HSE06-D3(BJ)//r2SCAN+rVV10 run on a-HfO₂ slab with 6.7 surface OH per nm², reaction O-H* + Ru(EtCp)2 → O-Ru(EtCp)* + EtCpH (Ru(EtCp)2 = bis(ethylcyclopentadienyl)ruthenium) at a full inhibitor layer of 3-hexyne (bound by hexyne + H* → C6H11*; 2.5 per nm²), less one molecule per cell,, supercell area of 1.19 nm² (remark: not checked against measurements; from a constrained structure, not a true saddle; one patch of a glass that a learned potential made) finished: transition-state energy referenced to the reactants at infinite separation = 1.56 eV, inhibitor-induced shift in transition-state energy (inhibited minus uninhibited surface, each at its best site) = 0.84 eV
DFT-PBEsol run on antipolar orthorhombic (Pbca) Hf0.5Zr0.5O2 with Lu on 6.25% of the cation sites and Ta on 6.25% of the cation sites, stress-free, one quasi-random Hf14Zr14Lu2Ta2O64 cell (remark: not checked against measurements) finished: pseudocubic lattice parameter, shortest axis = 5.008 Å, intermediate pseudocubic lattice parameter = 5.063 Å, largest pseudocubic lattice parameter = 5.232 Å
ωB97M-V//r2SCAN+rVV10 run on atomic S adsorbed on fluorinated α-Al2O3(0001), with 15.3 bridging F per nm², θ = 0.73 nm⁻² (remark: not checked against measurements) finished: adsorption energy (negative if bound) = -0.12 eV
PBEsol (partly with r2SCAN force constants) + T-matrix and Boltzmann transport run on indium gallium zinc oxide (ZnInGaO₄) in R3m, sodium-for-gallium substitution, ordered cell, defect charge -2, defect density 1e20 cm⁻³, scattering by free carriers not included (remark: the same calculation in r2SCAN missed its lab check on dopants that give free carriers; the defect's scattering is probably a little low; the real, disordered material conducts heat much less well) finished: mean phonon scattering rate at 0.5 THz due solely to defect-induced IFC changes = 0.027 ns⁻¹, mean phonon scattering rate at 1 THz due solely to defect-induced IFC changes = 0.42 ns⁻¹, mean phonon scattering rate at 1.5 THz due solely to defect-induced IFC changes = 2.4 ns⁻¹, mean phonon scattering rate at 2 THz due solely to defect-induced IFC changes = 33 ns⁻¹, mean phonon scattering rate at 3 THz due solely to defect-induced IFC changes = 64 ns⁻¹, mean phonon scattering rate at 4 THz due solely to defect-induced IFC changes = 77 ns⁻¹